{"formula": "V4C3Te", "sg": "P63/mmc", "xc": "r2SCAN", "net magnetization [μB per atom]": 0.19}